GaAs, cobalt on the gallium site (CoGa), charge -1, spin 3/2, about Td symmetry, nucleus: As with 4 Ga at 2.45 to 2.46 Å, 10.12 Å from the atom with the most spin, mean of 12 alike | r²SCAN on HSE06 geometries | ⁷⁵As nuclear quadrupole coupling constant: -1.56 MHz | spin-up minus spin-down electron count in the atom's Voronoi cell: 0.003 electrons